{"formula": "CuV2(P2O7)2", "sg": "P21/c, no. 14", "xc": "r2SCAN+U", "other spins edge below the valence band top [eV]": 1.36, "other spins edge above the conduction band bottom [eV]": 2.12}
{"formula": "Ag2FeCrO4", "sg": "P-3m1", "xc": "r2SCAN+U", "other spins edge below the valence band top [eV]": 0.28, "other spins edge above the conduction band bottom [eV]": 0.19}
{"formula": "CsNpF6", "sg": "R-3", "xc": "r2SCAN+U", "other spins edge below the valence band top [eV]": 2.02, "other spins edge above the conduction band bottom [eV]": 0.50}
{"formula": "Rb2CoV2O7", "sg": "P-421m, no. 113", "xc": "r2SCAN+U", "other spins edge below the valence band top [eV]": 0.31, "other spins edge above the conduction band bottom [eV]": 0.07}
{"formula": "AgCuSbO4", "sg": "Imma", "xc": "r2SCAN+U", "other spins edge below the valence band top [eV]": 0.02, "other spins edge above the conduction band bottom [eV]": 0.08}
{"formula": "Ca2NiSbO6", "sg": "P-1", "xc": "r2SCAN+U", "other spins edge below the valence band top [eV]": 0.38, "other spins edge above the conduction band bottom [eV]": 1.42}
{"formula": "Cs2PaCl6 (cesium hexachloroprotactinate(IV))", "sg": "P-3m1, no. 164", "xc": "r2SCAN+rVV10", "other spins edge below the valence band top [eV]": 3.13, "other spins edge above the conduction band bottom [eV]": 0.39}
{"formula": "juangodoyite Na2Cu(CO3)2", "xc": "r2SCAN+U", "other spins edge below the valence band top [eV]": 0.50, "other spins edge above the conduction band bottom [eV]": 2.80}